Computed values

According to r²SCAN+SOC, electrons in Ag2InBS4 (space group I-4) has a maximum PF/τ at 300 K of 1.8 ×10¹⁰ W/(m K² s), a maximum PF/τ at 600 K of 4.8 ×10¹⁰ W/(m K² s) and a maximum PF/τ at 900 K of 8.5 ×10¹⁰ W/(m K² s).